Compound, Symmetry, Case, Theory, Remark, Result, expt.
(010) TiIrSi2 surface, "P21/m, #11", 6.0 Å film, r2SCAN, doubtful: it includes the strain energy of another functional's geometry, surface energy per unit area 1.46 J/m², -
In3Ga3Al2N8, Cm, "Hg substituting for Al (site 1 of 2), 1 in 4", PBE, -, length of lattice vector a 22.63 angstrom; unit-cell parameter b 3.354 angstrom; lattice constant c 5.840 angstrom; mean distance between the dopant and its 4 nearest neighbours 2.269 angstrom; volume change per atom 3.104 %, -
LaIn2ScO6, "R3, #146", -, LDA, doubtful: it includes the strain energy of another functional's geometry, enthalpy of formation -2.83 eV per atom, -
(11-20) Tl3Br2I surface, "P-6m2, #187", 9.1 Å film, PBEsol, -, surface energy per unit area 0.13 J/m², -
Pt5InP, "P4/mmm, #123", "neutral vacant P site, 28-atom cell, from the pure elements", PBE, -, defect formation energy 3.19 eV, -
CoPtAuCu, "Pmm2, #25", -, PBE, -, density of states N(E) averaged over approximately EF ± 0.2 eV 0.905 states/eV per atom; average electron speed at the Fermi level 2.840 10⁵ m/s; electron spin polarization in an energy window around EF -69.76 %; highest spin moment of any atom 1.972 μB, -
Y2LuScO6, "R3, #146", -, r2SCAN, doubtful, CBM effective mass 0.57 m0, -
(001) B31 RhGe surface, -, 9.7 Å film, PBE, doubtful: it includes the strain energy of another functional's geometry, surface energy per unit area 1.57 J/m², -
(001) PtPb4 surface, "Ccce, #68", 13.4 Å film, PBEsol, -, surface energy per unit area 0.64 J/m², -
hcp Co, P63/mmc, "(0001) surface, 18.1 Å film", PW91, doubtful: it includes the strain energy of another functional's geometry, surface energy per unit area 2.11 J/m², "Co (β (HCP), P63/mmc): mean surface energy 2.1 J/m²"
(010) ZrPtSi surface, "Pnma, #62", 7.8 Å film, PBEsol, doubtful: it includes the strain energy of another functional's geometry, surface energy per unit area 2.54 J/m², -
(11-20) hexagonal CdS surface, -, 6.3 Å film, PET-OMat-S+D3(BJ) (machine-learned potential), -, surface energy per unit area 0.54 J/m², -
TaSnSe4, "P2/m, #10", "atomically thin sheet, 1 layer", r²SCAN+rVV10, -, density of states N(E) averaged over approximately EF ± 0.2 eV 0.403 states/eV per atom, -
Fe3Ni2, "C2/m, #12", -, EAM (force field), -, Hill shear modulus 50.37 GPa; E_Hill 135.6 GPa; νH 0.346; longitudinal sound speed in the polycrystalline material 5.118 km/s; transverse elastic wave velocity in the polycrystal 2.485 km/s; elastic Debye temperature θD 367.2 K, "Fe0.60Ni0.40 (alloy, Fm-3m): shear modulus 72 GPa (paramagnetic-state modulus)"
(0001) phenacite-type Ge3N4 surface, -, 4.7 Å film, HSE06, -, computed lowest direct band-gap energy E_dir 1.314 eV, -
(11-20) ordered PbS0.5Se0.5 surface, "R-3m, #166", 8.5 Å film, r2SCAN, -, electron affinity (EA) 3.34 eV, -
Ag3CuI4, P-43m, -, PBE+D3, -, bulk modulus 33 GPa, -
PbGe3Se4, -, atomically thin sheet, r2SCAN, doubtful, electron affinity (EA) 3.56 eV, -
ordered Sn0.75Si0.25, "P-4m2, #115", -, PBEsol, -, D_calc 5.190 g/cm3; average distance from each atom to its closest neighbor 2.676 angstrom; Si–neighbour distance averaged over the 4 closest atoms 2.638 angstrom; Sn–neighbour distance averaged over the 4 closest atoms 2.741 angstrom, -
Co5AgPd, "P21/m, #11", -, r²SCAN+rVV10, doubtful: it includes the strain energy of another functional's geometry, enthalpy of formation 0.19 eV per atom, -
rhombohedral Al4C3, R-3m, -, HSE06, -, computed largest energy gap near the Fermi level 2.161 eV; computed energy gap between occupied and unoccupied states 2.161 eV, band gap 2.0 eV (approximate value)
RuNi, -, "thin (100)-oriented layer, about 8 Å thick ({111} on the underlying cubic axes)", PBE, -, density of states N(E) averaged over approximately EF ± 0.2 eV 1.429 states/eV per atom, -
ordered Hf0.5Zr0.25Ti0.25O2, "P-42m, #111", "neutral Ti self-interstitial, 24-atom cell, from the pure elements", PBEsol, -, defect formation energy 1.36 eV, -
FeCo3, -, "thin (001)-oriented layer, about 8 Å thick ({111} on the underlying cubic axes)", LDA, -, density of states N(E) averaged over approximately EF ± 0.2 eV 1.165 states/eV per atom; electron spin polarization in an energy window around EF -54.40 %; highest spin moment of any atom 2.507 μB, -
RuRhGa2, Fm-3m, -, PBEsol, -, length of lattice vector a 5.976 angstrom; D_calc 10.69 g/cm3; average distance from each atom to its closest neighbor 2.588 angstrom; smallest interatomic separation 2.588 angstrom, -
hcp Cd, P63/mmc, "(0001) surface, 13.2 Å film", PBEsol, -, work function 3.76 eV, "Cd (hcp, P63/mmc): work function 4.08 eV"
alpha-Bi2SeO5, -, "neutral O self-interstitial, 32-atom cell, from the pure elements", MACE-MPA-0+D3(BJ) (machine-learned potential), -, defect formation energy -0.61 eV, -
Si6CGe5, "P3m1, #156", "neutral Ge on the Si site (site 2 of 6), 36-atom cell", PBE, -, density of states N(E) averaged over approximately EF ± 0.4 eV 0.084 states/eV per atom, -
InGa2P3, "Imm2, #44", "Si dopant on a P site (next to 2 Ga and 2 In), under -1% of biaxial strain in the (001) plane (on the ordered crystal's own axes), 6.67% Si", PBEsol, -, length of lattice vector a 3.897 angstrom; unit-cell parameter b 11.71 angstrom; lattice constant c 5.680 angstrom; mean distance between the dopant and its 4 nearest neighbours 2.440 angstrom; volume change per atom 0.570 %, -
MoB2, "P63/mmc, #194", "neutral vacant B site (site 1 of 3), 48-atom cell", PBE, -, average outward displacement of the defect's nearest neighbors 0.062 angstrom; maximum change in position of a host atom 0.073 angstrom, -
Na5NiSO2, "P4/mmm, #123", "neutral vacant Ni site, 36-atom cell", PBEsol, doubtful, density of states N(E) averaged over approximately EF ± 0.4 eV 0.358 states/eV per atom; electron spin polarization in an energy window around EF -66.42 %, -
HfZrO4, Pc, "(010) surface, 15.2 Å film", HSE06@PBE, -, ionisation energy 8.20 eV, -